Benchmark for Ti3P (P42/n)

Density
- measured: 4.624 g/cm³ (X-ray)
- calculated, r2SCAN: 4.72 g/cm³